Relaxed structures from a DFT study of SiC (F-43m); under a constant hydrostatic tension of 2 GPa, in tension along [100]

They can include metastable forms, forms that only their symmetry keeps from distorting, and reference structures, such as a clean host or a free molecule. Many lattices were held, and may come from another functional.

The crystal (SiC), relaxed in r2SCAN with the lattice free, under a hydrostatic tension of 2 GPa:
{"group": "F-43m", "cell": {"a": 4.368}, "sites": [["C", "4c", 0.25, 0.25, 0.25], ["Si", "4a", 0, 0, 0]]}

The crystal (SiC), relaxed in r2SCAN with its tensile strain held at 1% and its other strains free, under a hydrostatic tension of 2 GPa:
{"group": "I-4m2", "cell": {"a": 3.082, "c": 4.412}, "sites": [["C", "2d", 0, 0.5, 0.75], ["Si", "2a", 0, 0, 0]]}

The crystal (SiC), relaxed in r2SCAN with its tensile strain held at 2.5% and its other strains free, under a hydrostatic tension of 2 GPa:
{"group": "I-4m2", "cell": {"a": 3.072, "c": 4.477}, "sites": [["C", "2d", 0, 0.5, 0.75], ["Si", "2a", 0, 0, 0]]}

The crystal (SiC), relaxed in r2SCAN with its tensile strain held at 5% and its other strains free, under a hydrostatic tension of 2 GPa:
{"group": "I-4m2", "cell": {"a": 3.057, "c": 4.586}, "sites": [["C", "2d", 0, 0.5, 0.75], ["Si", "2a", 0, 0, 0]]}

The crystal (SiC), relaxed in r2SCAN with its tensile strain held at 7.5% and its other strains free, under a hydrostatic tension of 2 GPa:
{"group": "I-4m2", "cell": {"a": 3.046, "c": 4.696}, "sites": [["C", "2d", 0, 0.5, 0.75], ["Si", "2a", 0, 0, 0]]}

The crystal (SiC), relaxed in r2SCAN with its tensile strain held at 10% and its other strains free, under a hydrostatic tension of 2 GPa:
{"group": "I-4m2", "cell": {"a": 3.037, "c": 4.805}, "sites": [["C", "2d", 0, 0.5, 0.75], ["Si", "2a", 0, 0, 0]]}

The crystal (SiC), relaxed in r2SCAN with its tensile strain held at 12.5% and its other strains free, under a hydrostatic tension of 2 GPa:
{"group": "I-4m2", "cell": {"a": 3.031, "c": 4.914}, "sites": [["C", "2d", 0, 0.5, 0.75], ["Si", "2a", 0, 0, 0]]}

The crystal (SiC), relaxed in r2SCAN with its tensile strain held at 15% and its other strains free, under a hydrostatic tension of 2 GPa:
{"group": "I-4m2", "cell": {"a": 3.027, "c": 5.023}, "sites": [["C", "2d", 0, 0.5, 0.75], ["Si", "2a", 0, 0, 0]]}

The crystal (SiC), relaxed in r2SCAN with its tensile strain held at 17.5% and its other strains free, under a hydrostatic tension of 2 GPa:
{"group": "I-4m2", "cell": {"a": 3.023, "c": 5.132}, "sites": [["C", "2d", 0, 0.5, 0.75], ["Si", "2a", 0, 0, 0]]}

The crystal (SiC), relaxed in r2SCAN with its tensile strain held at 20% and its other strains free, under a hydrostatic tension of 2 GPa:
{"group": "I-4m2", "cell": {"a": 3.024, "c": 5.242}, "sites": [["C", "2d", 0, 0.5, 0.75], ["Si", "2a", 0, 0, 0]]}

The crystal (SiC), relaxed in r2SCAN with its tensile strain held at 22.5% and its other strains free, under a hydrostatic tension of 2 GPa:
{"group": "I-4m2", "cell": {"a": 3.027, "c": 5.351}, "sites": [["C", "2d", 0, 0.5, 0.75], ["Si", "2a", 0, 0, 0]]}

The crystal (SiC), relaxed in r2SCAN with its tensile strain held at 25% and its other strains free, under a hydrostatic tension of 2 GPa:
{"group": "I-4m2", "cell": {"a": 3.032, "c": 5.46}, "sites": [["C", "2d", 0, 0.5, 0.75], ["Si", "2a", 0, 0, 0]]}

The crystal (SiC), relaxed in r2SCAN with its tensile strain held at 27.5% and its other strains free, under a hydrostatic tension of 2 GPa:
{"group": "I-4m2", "cell": {"a": 3.041, "c": 5.569}, "sites": [["C", "2d", 0, 0.5, 0.75], ["Si", "2a", 0, 0, 0]]}

The crystal (SiC), relaxed in r2SCAN with its tensile strain held at 30% and its other strains free, under a hydrostatic tension of 2 GPa:
{"group": "I-4m2", "cell": {"a": 3.05, "c": 5.678}, "sites": [["C", "2d", 0, 0.5, 0.75], ["Si", "2a", 0, 0, 0]]}

The crystal (SiC), relaxed in r2SCAN with its tensile strain held at 32.5% and its other strains free, under a hydrostatic tension of 2 GPa:
{"group": "I-4m2", "cell": {"a": 3.06, "c": 5.788}, "sites": [["C", "2d", 0, 0.5, 0.75], ["Si", "2a", 0, 0, 0]]}

The crystal (SiC), relaxed in r2SCAN with its tensile strain held at 37.5% and its other strains free, under a hydrostatic tension of 2 GPa:
{"group": "I-4m2", "cell": {"a": 3.069, "c": 6.006}, "sites": [["C", "2d", 0, 0.5, 0.75], ["Si", "2a", 0, 0, 0]]}

The crystal (SiC), relaxed in r2SCAN with its tensile strain held at 40% and its other strains free, under a hydrostatic tension of 2 GPa:
{"group": "I-4m2", "cell": {"a": 3.068, "c": 6.115}, "sites": [["C", "2d", 0, 0.5, 0.75], ["Si", "2a", 0, 0, 0]]}

The crystal (SiC), relaxed in r2SCAN with its tensile strain held at 35% and its other strains free, under a hydrostatic tension of 2 GPa:
{"group": "I-4m2", "cell": {"a": 3.064, "c": 5.897}, "sites": [["C", "2d", 0, 0.5, 0.75], ["Si", "2a", 0, 0, 0]]}

The crystal (SiC), relaxed in PBEsol with the lattice free, under a hydrostatic tension of 2 GPa:
{"group": "F-43m", "cell": {"a": 4.373}, "sites": [["C", "4c", 0.25, 0.25, 0.25], ["Si", "4a", 0, 0, 0]]}

The crystal (SiC), relaxed in PBEsol with its tensile strain held at 1% and its other strains free, under a hydrostatic tension of 2 GPa:
{"group": "I-4m2", "cell": {"a": 3.084, "c": 4.416}, "sites": [["C", "2d", 0, 0.5, 0.75], ["Si", "2a", 0, 0, 0]]}

The crystal (SiC), relaxed in PBEsol with its tensile strain held at 2.5% and its other strains free, under a hydrostatic tension of 2 GPa:
{"group": "I-4m2", "cell": {"a": 3.074, "c": 4.482}, "sites": [["C", "2d", 0, 0.5, 0.75], ["Si", "2a", 0, 0, 0]]}

The crystal (SiC), relaxed in PBEsol with its tensile strain held at 5% and its other strains free, under a hydrostatic tension of 2 GPa:
{"group": "I-4m2", "cell": {"a": 3.058, "c": 4.591}, "sites": [["C", "2d", 0, 0.5, 0.75], ["Si", "2a", 0, 0, 0]]}

The crystal (SiC), relaxed in PBEsol with its tensile strain held at 7.5% and its other strains free, under a hydrostatic tension of 2 GPa:
{"group": "I-4m2", "cell": {"a": 3.045, "c": 4.701}, "sites": [["C", "2d", 0, 0.5, 0.75], ["Si", "2a", 0, 0, 0]]}

The crystal (SiC), relaxed in PBEsol with its tensile strain held at 10% and its other strains free, under a hydrostatic tension of 2 GPa:
{"group": "I-4m2", "cell": {"a": 3.035, "c": 4.81}, "sites": [["C", "2d", 0, 0.5, 0.75], ["Si", "2a", 0, 0, 0]]}

The crystal (SiC), relaxed in PBEsol with its tensile strain held at 12.5% and its other strains free, under a hydrostatic tension of 2 GPa:
{"group": "I-4m2", "cell": {"a": 3.027, "c": 4.919}, "sites": [["C", "2d", 0, 0.5, 0.75], ["Si", "2a", 0, 0, 0]]}

The crystal (SiC), relaxed in PBEsol with its tensile strain held at 15% and its other strains free, under a hydrostatic tension of 2 GPa:
{"group": "I-4m2", "cell": {"a": 3.022, "c": 5.029}, "sites": [["C", "2d", 0, 0.5, 0.75], ["Si", "2a", 0, 0, 0]]}

The crystal (SiC), relaxed in PBEsol with its tensile strain held at 17.5% and its other strains free, under a hydrostatic tension of 2 GPa:
{"group": "I-4m2", "cell": {"a": 3.019, "c": 5.138}, "sites": [["C", "2d", 0, 0.5, 0.75], ["Si", "2a", 0, 0, 0]]}

The crystal (SiC), relaxed in PBEsol with its tensile strain held at 20% and its other strains free, under a hydrostatic tension of 2 GPa:
{"group": "I-4m2", "cell": {"a": 3.016, "c": 5.247}, "sites": [["C", "2d", 0, 0.5, 0.75], ["Si", "2a", 0, 0, 0]]}

The crystal (SiC), relaxed in PBEsol with its tensile strain held at 22.5% and its other strains free, under a hydrostatic tension of 2 GPa:
{"group": "I-4m2", "cell": {"a": 3.017, "c": 5.356}, "sites": [["C", "2d", 0, 0.5, 0.75], ["Si", "2a", 0, 0, 0]]}

The crystal (SiC), relaxed in PBEsol with its tensile strain held at 25% and its other strains free, under a hydrostatic tension of 2 GPa:
{"group": "I-4m2", "cell": {"a": 3.02, "c": 5.466}, "sites": [["C", "2d", 0, 0.5, 0.75], ["Si", "2a", 0, 0, 0]]}

The crystal (SiC), relaxed in PBEsol with its tensile strain held at 27.5% and its other strains free, under a hydrostatic tension of 2 GPa:
{"group": "I-4m2", "cell": {"a": 3.025, "c": 5.575}, "sites": [["C", "2d", 0, 0.5, 0.75], ["Si", "2a", 0, 0, 0]]}

The crystal (SiC), relaxed in PBEsol with its tensile strain held at 30% and its other strains free, under a hydrostatic tension of 2 GPa:
{"group": "I-4m2", "cell": {"a": 3.034, "c": 5.684}, "sites": [["C", "2d", 0, 0.5, 0.75], ["Si", "2a", 0, 0, 0]]}

The crystal (SiC), relaxed in PBEsol with its tensile strain held at 35% and its other strains free, under a hydrostatic tension of 2 GPa:
{"group": "I-4m2", "cell": {"a": 3.034, "c": 5.903}, "sites": [["C", "2d", 0, 0.5, 0.75], ["Si", "2a", 0, 0, 0]]}

The crystal (SiC), relaxed in PBEsol with its tensile strain held at 37.5% and its other strains free, under a hydrostatic tension of 2 GPa:
{"group": "I-4m2", "cell": {"a": 3.024, "c": 6.012}, "sites": [["C", "2d", 0, 0.5, 0.75], ["Si", "2a", 0, 0, 0]]}

The crystal (SiC), relaxed in PBEsol with its tensile strain held at 32.5% and its other strains free, under a hydrostatic tension of 2 GPa:
{"group": "I-4m2", "cell": {"a": 3.034, "c": 5.794}, "sites": [["C", "2d", 0, 0.5, 0.75], ["Si", "2a", 0, 0, 0]]}

The crystal (SiC), relaxed in RPBE with the lattice free, under a hydrostatic tension of 2 GPa:
{"group": "F-43m", "cell": {"a": 4.413}, "sites": [["C", "4c", 0.25, 0.25, 0.25], ["Si", "4a", 0, 0, 0]]}

The crystal (SiC), relaxed in RPBE with its tensile strain held at 1% and its other strains free, under a hydrostatic tension of 2 GPa:
{"group": "I-4m2", "cell": {"a": 3.113, "c": 4.457}, "sites": [["C", "2d", 0, 0.5, 0.75], ["Si", "2a", 0, 0, 0]]}

The crystal (SiC), relaxed in RPBE with its tensile strain held at 2.5% and its other strains free, under a hydrostatic tension of 2 GPa:
{"group": "I-4m2", "cell": {"a": 3.104, "c": 4.524}, "sites": [["C", "2d", 0, 0.5, 0.75], ["Si", "2a", 0, 0, 0]]}

The crystal (SiC), relaxed in RPBE with its tensile strain held at 5% and its other strains free, under a hydrostatic tension of 2 GPa:
{"group": "I-4m2", "cell": {"a": 3.089, "c": 4.634}, "sites": [["C", "2d", 0, 0.5, 0.75], ["Si", "2a", 0, 0, 0]]}

The crystal (SiC), relaxed in RPBE with its tensile strain held at 7.5% and its other strains free, under a hydrostatic tension of 2 GPa:
{"group": "I-4m2", "cell": {"a": 3.078, "c": 4.744}, "sites": [["C", "2d", 0, 0.5, 0.75], ["Si", "2a", 0, 0, 0]]}

The crystal (SiC), relaxed in RPBE with its tensile strain held at 10% and its other strains free, under a hydrostatic tension of 2 GPa:
{"group": "I-4m2", "cell": {"a": 3.069, "c": 4.855}, "sites": [["C", "2d", 0, 0.5, 0.75], ["Si", "2a", 0, 0, 0]]}

The crystal (SiC), relaxed in RPBE with its tensile strain held at 12.5% and its other strains free, under a hydrostatic tension of 2 GPa:
{"group": "I-4m2", "cell": {"a": 3.063, "c": 4.965}, "sites": [["C", "2d", 0, 0.5, 0.75], ["Si", "2a", 0, 0, 0]]}

The crystal (SiC), relaxed in RPBE with its tensile strain held at 15% and its other strains free, under a hydrostatic tension of 2 GPa:
{"group": "I-4m2", "cell": {"a": 3.059, "c": 5.075}, "sites": [["C", "2d", 0, 0.5, 0.75], ["Si", "2a", 0, 0, 0]]}

The crystal (SiC), relaxed in RPBE with its tensile strain held at 17.5% and its other strains free, under a hydrostatic tension of 2 GPa:
{"group": "I-4m2", "cell": {"a": 3.055, "c": 5.186}, "sites": [["C", "2d", 0, 0.5, 0.75], ["Si", "2a", 0, 0, 0]]}

The crystal (SiC), relaxed in RPBE with its tensile strain held at 20% and its other strains free, under a hydrostatic tension of 2 GPa:
{"group": "I-4m2", "cell": {"a": 3.056, "c": 5.296}, "sites": [["C", "2d", 0, 0.5, 0.75], ["Si", "2a", 0, 0, 0]]}

The crystal (SiC), relaxed in RPBE with its tensile strain held at 22.5% and its other strains free, under a hydrostatic tension of 2 GPa:
{"group": "I-4m2", "cell": {"a": 3.06, "c": 5.406}, "sites": [["C", "2d", 0, 0.5, 0.75], ["Si", "2a", 0, 0, 0]]}

The crystal (SiC), relaxed in RPBE with its tensile strain held at 25% and its other strains free, under a hydrostatic tension of 2 GPa:
{"group": "I-4m2", "cell": {"a": 3.065, "c": 5.517}, "sites": [["C", "2d", 0, 0.5, 0.75], ["Si", "2a", 0, 0, 0]]}

The crystal (SiC), relaxed in RPBE with its tensile strain held at 27.5% and its other strains free, under a hydrostatic tension of 2 GPa:
{"group": "I-4m2", "cell": {"a": 3.075, "c": 5.627}, "sites": [["C", "2d", 0, 0.5, 0.75], ["Si", "2a", 0, 0, 0]]}

The crystal (SiC), relaxed in RPBE with its tensile strain held at 30% and its other strains free, under a hydrostatic tension of 2 GPa:
{"group": "I-4m2", "cell": {"a": 3.085, "c": 5.737}, "sites": [["C", "2d", 0, 0.5, 0.75], ["Si", "2a", 0, 0, 0]]}

The crystal (SiC), relaxed in RPBE with its tensile strain held at 35% and its other strains free, under a hydrostatic tension of 2 GPa:
{"group": "I-4m2", "cell": {"a": 3.097, "c": 5.958}, "sites": [["C", "2d", 0, 0.5, 0.75], ["Si", "2a", 0, 0, 0]]}

The crystal (SiC), relaxed in RPBE with its tensile strain held at 37.5% and its other strains free, under a hydrostatic tension of 2 GPa:
{"group": "I-4m2", "cell": {"a": 3.098, "c": 6.068}, "sites": [["C", "2d", 0, 0.5, 0.75], ["Si", "2a", 0, 0, 0]]}

The crystal (SiC), relaxed in RPBE with its tensile strain held at 32.5% and its other strains free, under a hydrostatic tension of 2 GPa:
{"group": "I-4m2", "cell": {"a": 3.09, "c": 5.848}, "sites": [["C", "2d", 0, 0.5, 0.75], ["Si", "2a", 0, 0, 0]]}
